Calculated properties

formula, space group, case, functional, remark, result
second transition state in the aqueous cleavage of the Si-O bond of Si(CH=CH2)(OH)2-OSiH3 (a cluster model of a low-k film or a silane's monolayer) by water, -, "3 further explicit waters, in pure water, associative path; at this point: Si-O breaks and H transfer", B3LYP-D4/C-PCM, -, length of the Si–O bond to the leaving group 1.913 Å; abs(ν_imag) 547 cm^-1
Y3Cu4Sn4, "Immm, No. 71", r2SCAN-optimized geometry with lattice parameters a < b < c, LAK + Boltzmann transport with a constant mean free path, not checked against measurements, "transverse orbital magnetoresistance Δρ/ρ at Bλ = 100 T nm (averaged over three axes) 1.6 %; transverse orbital magnetoresistance Δρ/ρ at Bλ = 1000 T nm (averaged over three axes) 39 %; longitudinal orbital MR (three-axis average, field × mean free path = 100 T nm) 0.47 %; longitudinal orbital MR (three-axis average, field × mean free path = 1000 T nm) 9.7 %"
TiSi2, "Fddd, No. 70", "Ti-rich by 0.2 at.%, a < b < c", r²SCAN + dilute-defect thermodynamics, this method missed its lab check on diffusion in compounds; a lower path may exist, "total effective activation energy along a for diffusion by vacancy pairs (divacancies) at 300 °C, formation plus migration 6.90 eV"
gas-phase reaction Zn(OMe)2 → ZnH(OMe) + HCHO, -, -, PBE0-D3(BJ), not checked against measurements, "298 K reaction enthalpy 106.3 kJ/mol; reaction entropy change at 298 K, 1 bar 147 J/(mol K)"
SiI2CH3* on the Si-terminated hexagonal MoSi2(10-11) surface, -, -, rev-vdW-DF2, the surface itself rearranges, shortest adsorbate-surface Si-Si bond length 2.35 Å; shortest I–Si bond length between adsorbate and surface 2.90 Å; shortest I–Mo bond length between adsorbate and surface 2.94 Å; C–H bond distance in the adsorbate 1.10 Å; C–Si bond distance in the adsorbate 1.88 Å; maximum Si-I bond length within the adsorbate 2.68 Å
non-crystalline InGaZnO4 with 6.9 surface OH groups per square nanometer, -, "Mo(CO)6 adsorbed, at a gas pressure of 10 Pa, in a 1.16 nm² simulation cell", transition-state theory on optB88-vdW//r²SCAN+rVV10, not checked against measurements; one patch of a glass that a learned potential made; the slab has a lower form, "log10 θ_mol,eq (fractional, non-reactive) at 250 °C -5.2"
an adlayer of NH3 on Ru(0001), -, 1.02 nm² cell, harmonic free energies on rev-vdW-DF2, "rough, and ignores reactions", equilibrium adlayer density at 200 °C in 10 Pa NH3 1.0 per nm²; equilibrium adlayer density at 300 °C in 10 Pa NH3 0.0 per nm²; equilibrium adlayer density at 400 °C in 10 Pa NH3 0.0 per nm²
a free-standing (011) film of 7 cation layers cut from monoclinic (P21/c) HfO2, -, bare, r²SCAN+rVV10, not checked against measurements, ECoN in cation layer 7 (numbered from the side with the higher vacuum level) 5.3
"uncoated, contaminant-free fcc Cu(111) with an atomically flat surface", -, 89 Å² surface supercell, PBEsol + Boltzmann transport, the same calculation in r2SCAN missed its lab check, "complement of the specularity parameter, 1 - p (0 for specular scattering) 0.201; surface-scattering contribution to the resistivity–thickness product per surface, thick-film limit 2.32 μΩ cm nm; drift-momentum loss fraction 1 − p on electron scattering, as calculated before relaxation (specular = 0) 0.201; resistivity size-effect coefficient per surface, Δρ × t, thick-film limit, diffuse limit (p = 0) 11.55 μΩ cm nm"
orthorhombic (Pca2_1) Hf0.5Zr0.5O2(001) ferroelectric capacitor with Mo(110) electrodes at zero bias, -, "8 cation planes thick, ordered alloy, bcc Mo strained to fit the film, abrupt single-domain model, polarization counted from cubic fluorite, with 1/2 O removed and 1/2 F added for each outermost cation at its top interface, at the top electrode", RPBE on r²SCAN+rVV10 geometries, the same calculation in r2SCAN+rVV10 missed its lab check; includes any change in the interface's bonding, change in the interfacial barrier EC − EF on ferroelectric switching (P away from minus toward the electrode) 0.03 eV
single Ag adatom on Ag(111) under 1.5% biaxial compressive strain, -, -, r²SCAN+rVV10, this method missed its lab check on metal adatoms, "Ead, free-atom reference (negative for exothermic adsorption) -2.326 eV"
the reaction MoO2I2(g) + 3 H2(g) → Mo(s) + 2 H2O(g) + 2 HI(g), -, -, ωB97M-V with measured sublimation enthalpies, this method missed its lab check, ΔHr at 298 K -1.25 eV
Cl atom loss from gaseous ZrCl2Br2 to form ZrClBr2, -, -, r²SCAN-D4//ωB97X-D3(BJ), not checked against measurements, bond dissociation energy at 0 K 4.93 eV
one Mg atom on free-standing monolayer 1T-TiS2 with one S vacancy in the upper face, -, -, HSE06+rVV10 on r²SCAN+rVV10 geometries, the same calculation in r2SCAN+rVV10 missed its lab check; a site away from the opening is lower, depth of the deepest binding site below the free-atom energy (positive if bound) 2.39 eV; relative energy of the deepest site (zero: adatom on pristine sheet) -0.05 eV
a-Al2O3 between ruthenium (0001) contacts, -, Al atom (bonded to 3 O at 1.77 to 1.85 Å and 2 Ru at 2.52 to 2.92 Å; 2.3 Å into the amorphous Al2O3 from the electrode's outer plane) in a stack, r²SCAN ΔSCF, "atoms' shifts narrowly missed their lab check; one small model of the interface; the stack has a lower, rebuilt form; the shift's zero is unsure by a few tenths of an eV; the frozen core made Al's shifts 12% off in test molecules", Al 2p binding energy shift relative to the average in amorphous Al2O3 at 3 to 5.5 Å from the metal -1.07 eV
zircon-type ZrSiO4, -, "Si-site Nb, chemical potentials referenced to the elemental phases", r²SCAN with HSE06 band edges, not converged with the cell's size; not checked against measurements, formation energy with the Fermi level at midgap 2.00 eV; defect charge state q (EF at midgap) 1 e